First-principles data

Within r2SCAN+D3(BJ), Bi2SSb2Te5 (Pm) is found to have an a-axis length of 7.408 Å, a b lattice parameter of 4.282 Å and a c-axis lattice parameter of 10.63 Å.